Simulation summary

Calculations on ZrPtSn [F-43m] with the RPA on a second structure type (on r2SCAN's orbitals) yield a RPA relative energy of the ZrBeSi-type structure of 248 meV/atom and an abs(ΔE_RPA) vs. the ZrBeSi-type phase of 248 meV/atom. With the RPA on a second structure type (on r2SCAN's orbitals), we obtain for half-Heusler BiPdSc a RPA relative energy of the ZrBeSi-type structure of 259 meV/atom and an abs(ΔE_RPA) vs. the ZrBeSi-type phase of 259 meV/atom. Calculations on cubic RhScSe [F-43m] with the RPA on a second structure type (on r2SCAN's orbitals) yield a RPA relative energy of the ZrBeSi-type structure of 127 meV/atom. With the RPA on a second structure type (on r2SCAN's orbitals), we obtain for half-Heusler TiRhSb [F-43m] a RPA relative energy of the ZrBeSi-type structure of 242 meV/atom and an abs(ΔE_RPA) vs. the ZrBeSi-type phase of 242 meV/atom.